[r2SCAN+rVV10] WNb2 [I4/mmm]: atomic volume = 17.1 Å³/atom
[r2SCAN meta-GGA] Mo2NbSi6 [C222], +2% biaxial (001) strain at constant perpendicular cell length (remark: without LO-TO splitting): highest optical phonon frequency at Γ = 410 cm^-1
[r2SCAN+D3(BJ)-ATM] InNaRb2I4 [P2/m]: electron band mass = 0.55 m_0
[HSE06+D3(BJ)] CuO2F6 [P-1], at 1 GPa: largest single-site spin moment (m_max) = 0.313 Bohr magnetons